DFT results

Ca3InAs2N (space group Immm, No. 71)
functional: HSE06 hybrid DFT
calculated VBM–CBM gap: 0.08 eV

Mg2NiSn2 (space group I41/amd, No. 141)
functional: r2SCAN meta-GGA
⟨V_Bader⟩(Mg): 7.3 Å^3
⟨V_Bader⟩(Ni): 20.1 Å^3
⟨V_Bader⟩(Sn): 35.0 Å^3

Mg3Rh2In7 (space group C2/c, No. 15)
functional: r2SCAN meta-GGA
bare plasma frequency ωpl: 3.25 eV
root-mean-square Fermi velocity: 5.43 ×10⁵ m/s
ρ·λ: 26.9 ×10⁻¹⁶ Ω m²
ωp,min: 2.79 eV
Drude plasma energy (maximum over directions): 3.61 eV
ρλ product along the best axis: 23.0 ×10⁻¹⁶ Ω m²

MgZrZn2 (space group P4/mmm)
functional: r2SCAN meta-GGA
reflectivity at 450 nm: 40 %
reflectivity at 550 nm: 49 %
reflectivity at 633 nm: 51 %
reflectivity at 650 nm: 52 %

BaSn5 (space group Immm, No. 71)
functional: r2SCAN meta-GGA
Vzz(Ba): -3.71 ×10²¹ V/m²
electric field gradient asymmetry η at the barium nucleus: 0.53
Ba quadrupolar coupling magnitude: 21.2 MHz
frequency of the uppermost Ba NQR line: 11.1 MHz

Hf3NbC4 (space group R-3m, No. 166)
functional: r2SCAN meta-GGA
imaginary dielectric function ε2 (interband only) at 0.5 eV: 42
imaginary dielectric function ε2 (interband only) at 0.75 eV: 26
imaginary dielectric function ε2 (interband only) at 1 eV: 15
imaginary dielectric function ε2 (interband only) at 1.25 eV: 11
imaginary dielectric function ε2 (interband only) at 1.5 eV: 9.9
imaginary dielectric function ε2 (interband only) at 2 eV: 12

Sc13Ni6In (space group R-3m, No. 166)
functional: r2SCAN meta-GGA
imaginary dielectric function ε2 (interband only) at 3 eV: 13
imaginary dielectric function ε2 (interband only) at 5 eV: 5.6

Na2PbPuCl8 (space group P2/m, No. 10)
functional: r²SCAN+rVV10 shifted to the HSE06 gap
zero-frequency electronic refractive index: 1.88
clamped-ion dielectric permittivity ε(∞): 3.54
index of refraction n for 589 nm light: 1.89
Δn (long-wavelength limit): 0.113
589 nm birefringence: 0.156
direct absorption edge (α = 1 μm⁻¹): 1.49 eV

Cs2NbI2Br4 (space group I4/mmm, No. 139)
functional: r²SCAN+rVV10
Nb-projected spin moment magnitude from a calculation with spin-orbit coupling: 0.70 Bohr magnetons
net spin magnetic moment including spin–orbit interaction: 1.00 μB per formula unit

CsNa2CuO2 (space group I4/mmm)
functional: r2SCAN meta-GGA
Pugh's ductility index (B/G): 4.77
speed of sound (longitudinal): 3.52 km s⁻¹
shear sound velocity: 1.42 km s⁻¹
average speed of sound: 1.61 km s⁻¹
Debye temperature θD: 184 K
minimum phonon thermal conductivity: 0.52 W/m-K

Mg2Rh3Sn2 (space group R3m, No. 160)
functional: r2SCAN meta-GGA
ε′(633 nm): -7.0
imaginary part of the dielectric function at 633 nm: 16

Sc5Se8 (space group C2/m, No. 12)
functional: r²SCAN+rVV10
shear modulus of elasticity: 23.3 GPa
E: 60.3 GPa
ν: 0.30
mass per unit volume: 4.47 g/cm3
bulk modulus B: 49.2 GPa
universal anisotropy index A^U: 0.22

CaRh4As2 (space group P42/mnm, No. 136)
functional: r2SCAN meta-GGA
unscreened Drude plasma energy: 4.02 eV
smallest principal value of unscreened ħω_p: 2.96 eV
lowest volume plasmon energy Ep: 15.99 eV
−ε1/ε2 at 633 nm: 0.27
solar absorptivity of the opaque material: 38 %
VLT (10 nm film): 20 %

ScNi3Zn2 (space group P6/mmm, No. 191)
functional: r2SCAN meta-GGA
400–700 nm absorption cross section per volume of a sphere in water in the small-particle limit: 19 μm²/μm³
700–1350 nm absorption cross section per volume of a sphere in water in the small-particle limit: 3.7 μm²/μm³

Al3BC3 (space group P63cm, No. 185)
functional: HSE06 hybrid DFT
calculated VBM–CBM gap: 2.58 eV

RbAl(NH2)4 (space group P4/n, No. 85)
functional: r²SCAN+rVV10
⟨q_Bader⟩(Rb): 0.84 e
⟨q_Bader⟩(Al): 2.52 e
⟨q_Bader⟩(N): -1.57 e
⟨q_Bader⟩(H): 0.36 e